Simulation summary

At the WC level, α-Sr2CrO4 [I4/mmm] shows a DOS within ~0.2 eV of E_F of 0.394 states/eV per atom, a spin polarisation near the Fermi level of 95.72 % and a largest on-site spin moment of 1.691 μB. At the GGA-PBE level, CsScW2O8 [P-3m1] shows a volume of 21.2 Å³/atom. At the LDA level, Pb2TeSe [P4/mmm] shows a bulk modulus B_0 of 54 GPa. At the PBE+D3(BJ) level, a sheet of MoWS4 [C2/m] (3 layers) shows a mean nearest-neighbour distance of 2.403 Å, a thickness between the outermost atoms of 15.28 Å and an average interlayer distance d of 6.068 Å. At the GGA-PBE level, neutral V_Ni in PdNiGe [P4/nmm] (supercell of 24 atoms) shows a DOS within ~0.4 eV of E_F of 0.240 states/eV per atom. At the GGA-PBEsol level, the (100) surface plane of Ta2W2CN3 [Imm2] (5.8 Å slab) shows a surface energy of 3.24 J/m2. According to LAK, the (010) surface plane of ordered Ga0.2Al0.8Sb [Imm2] (10.9 Å slab) (remark: doubtful: it includes the strain energy of another functional's geometry) has a surface energy of 0.67 J/m2. At the MACE-MPA-0 (machine-learned potential) level, BaCdO2 [P4/mmm] shows a bulk modulus B_0 of 76 GPa. According to PBE+D3(BJ), a sheet of TaMoSe4 [Pmmn] (2 layers) has a mean nearest-neighbour distance of 2.554 Å, a thickness between the outermost atoms of 9.694 Å and an average interlayer distance d of 6.312 Å. According to PBE+D3, neutral V_Te in wurtzite CdTe (36-atom supercell, Te-rich conditions) (remark: doubtful) has an E_f of 2.78 eV. At the LDA level, neutral V_O in β-MnO2 (24-atom supercell, O-rich conditions) (remark: doubtful: it includes the strain energy of another functional's geometry) shows an E_f of 3.51 eV. At the GGA-PBE level, the (010) surface plane of InGa2As3 [Imm2] (12.5 Å slab) shows an electron affinity of 4.23 eV. At the vdW-DF-C09 level, the (100) surface plane of LaCoSi [P4/nmm] (6.1 Å slab) shows a computed energy band gap of 0.00 eV. At the r²SCAN level, the (001) surface plane of PbF2 [P4_12_12] (10.0 Å slab) shows a valence band maximum below the vacuum level of 6.64 eV. According to r²SCAN, Hf4NbN5 [R-3m] has a unit-cell parameter a of 3.181 Å and a c-axis length of 38.85 Å. At the r²SCAN level, Hg3O2Cl2 [P2_1/c] (remark: doubtful: it includes the strain energy of another functional's geometry) shows a ΔH_f of -0.60 eV atom⁻¹.